Within r²SCAN, TiTaMo₃S₁₀ [Cm] is found to have an atomic volume of 19.3 Å³/atom.